Calculated properties

Within r2SCAN molecular dynamics, the recoil ejection of AlF from the surface of initially bare α-Al2O3(0001), then modified (O replaced by 2 F: 7.3 per nm²) (kick along the outward normal to the group AlF as a whole with ligands that it shared with its neighbours, which has 2 Al-O, 3 Al-F and 1 F-Al bonds to the surface and whose Al lies 1.30 Å below the highest atom, 1.37 nm² cell at 0 K, one trajectory after a recoil of 8.921 eV) (remark: may be off, as the trajectory didn't conserve energy well) is found to have an emission angle θ with respect to the surface normal as the AlF<sub>3</sub> comes clear of 52 °, an in-plane centre-of-mass kinetic energy of the AlF<sub>3</sub> group as it comes free of 0.44 eV, a KE_rot + KE_vib of AlF<sub>3</sub> as it clears the surface of 1.13 eV, a substrate kinetic energy as AlF<sub>3</sub> escapes from the surface of 1.64 eV and a largest slab-atom displacement at the moment the ejected AlF<sub>3</sub> comes clear of 1.00 angstrom.